{"compound": "cubic cadmium(II) telluride", "system": "(110) slab, 6.9 Å slab", "method": "PBE", "electron affinity [eV]": 3.6, "measured": "CdTe (cubic, F-43m): electron affinity 4.28 eV"}
{"compound": "ordered InSe₀.₅S₀.₅", "space_group": "P6₃mc", "system": "2D sheet, 1 ML", "method": "r2SCAN+D3(BJ)", "remark": "doubtful", "electron affinity [eV]": 4.4}
{"compound": "Pt₃S₂Se₄", "space_group": "Cm", "system": "(010) slab, 3.7 Å slab", "method": "PBE", "electron affinity [eV]": 4.4}
{"compound": "wurtzite aluminium arsenide", "system": "(101̄0) slab, 3.4 Å slab", "method": "RPBE", "electron affinity [eV]": 3.0, "measured": "AlAs (F-43m): electron affinity 3.5 eV (approximate value)"}